Crystal	Symmetry	Method	Formation energy per atom [eV atom⁻¹]
Zr₅Cd	P4/mmm, tetragonal	MS-PBEl	-0.06
AlSH	P6̄m2, hexagonal	SCAN	-0.20